Simulation summary

Within r2SCAN, Ti3WC2 in Ima2 is found to have a cell length a of 6.060 Å, a b lattice parameter of 8.375 Å and a length of lattice vector c of 6.042 Å.
Within r2SCAN+D3(BJ), CuSnO2 in P4mm, tetragonal is found to have an average volume per atom of 15.9 Å^3/atom.
Within r2SCAN, the point defect Ta_Co^× (site 1 of 2) in TaCo2 in R-3m, rhombohedral (under +1% of biaxial strain in the (111) plane, 24-atom cell, Co-rich) is found to have an E_f of 1.97 eV.
Within PBE, NbMo5(010) in Cmmm, orthorhombic (20.0 Å film) is found to have a DOS within ~0.2 eV of E_F of 0.645 states/eV per atom.
Within PBEsol, the point defect V_P^× (site 2 of 5) in Ga6P5As in P3m1, trigonal (36-atom cell) (remark: doubtful) is found to have a net spin magnetisation per cell of 0.250 μ_B and a max. atomic spin moment m_s of 0.019 μ_B.
The (111) surface of RhAl3 in Pm-3m (17.7 Å film) was studied in PBEsol, where its vacuum work function equals 4.33 eV.
Within LDA+SOC, a two-dimensional (2D) nanosheet of TiAsI in P3m1, trigonal (2 layers) (remark: doubtful) is found to have a vacuum work function of 5.55 eV.
A two-dimensional (2D) nanosheet of In2SeS in R3m, rhombohedral (2 layers) was studied in PBE+D3(BJ), where its cleavage energy equals 0.30 J/m².
The point defect P_As (site 2 of 4) in Ga3Al2As4Sb in Cm, monoclinic (1 in 12) was studied in SCAN (remark: doubtful: it includes the strain energy of another functional's geometry), where its energy of substitution equals -0.08 eV.
The (111) surface of Ni in Fm-3m (8.0 Å film) was studied in PBE, where its DOS within ~0.2 eV of E_F equals 1.704 states/eV per atom, its electron spin polarization in an energy window around E_F equals -80.34 % and its max. atomic spin moment m_s equals 0.703 μ_B.
TaSiC2 in P3m1, trigonal was studied in LDA (remark: doubtful: it includes the strain energy of another functional's geometry), where its heat of formation equals 0.02 eV/atom.
Within r2SCAN+rVV10, a two-dimensional (2D) nanosheet of SnSb2Te4 in R-3m, rhombohedral (2 layers) is found to have a ⟨d_NN⟩ of 3.059 Å, a thickness between the outermost atoms of 25.20 Å and an average interlayer distance d of 14.12 Å.
A two-dimensional (2D) nanosheet of WS2 in P6_3/mmc, hexagonal (2 layers) was studied in PBE, where its CBM effective mass equals 0.60 m0.
InGaN2 in Cm was studied in PBEsol, where its heat of formation equals -0.24 eV/atom.
Within TPSS, TeSe5 in C2, monoclinic (under +1.5% of biaxial strain in the (010) plane (on the ordered crystal's own axes)) is found to have a computed max. energy gap near E_F of 0.291 eV and a computed ε(lowest unoccupied) − ε(highest occupied) of 0.291 eV.
A neutral Sn vacancy (next to 2 Ge, 1 Si and 1 Sn) in SnGeSi in Pm (24-atom cell, from the pure elements) was studied in r2SCAN (remark: doubtful: it includes the strain energy of another functional's geometry), where its E_f equals 2.97 eV.
Within LAK, Pd4AsP3Br4 in P1, triclinic (remark: doubtful: it includes the strain energy of another functional's geometry) is found to have a heat of formation of -0.25 eV/atom.
Cd substituting for Al in GaAlSb2 in Cm (under -1.5% of biaxial strain in the (11-20) plane, 1 in 8) was studied in PW91 (remark: doubtful: it includes the strain energy of another functional's geometry), where its energy of substitution equals 0.89 eV.
A two-dimensional (2D) nanosheet of In3GaSe4 was studied in PBE (remark: doubtful), where its conduction band minimum below the vacuum level equals 4.53 eV.
Within rSCAN, Na2SO4-V(010) (12.2 Å film) is found to have an ionization energy of 6.84 eV.
The point defect V_O^× (next to 2 Ta) in Ba2LaCu2TaO8 in P4/mmm, tetragonal (28-atom cell, from the pure elements) was studied in r2SCAN, where its E_f equals 5.51 eV.
Within PW91, the (001) surface of Ag2CO3 in P21/m (15.0 Å film) is found to have an ionization energy of 6.14 eV.
Within vdW-DF, MgO(001) (8.5 Å film) is found to have a γ_surf of 1.07 J/m². Experimentally, it has a surface energy of 1.2 J/m² ((001) face, extrapolated to 0 K).
Within PBEsol, the (001) surface of TiO2 in Pnma (18.0 Å film) is found to have a γ_surf of 0.79 J/m². As measured, TiO2 (rutile, P42/mnm) has a mean surface energy of 2.2 J/m² (anhydrous surface).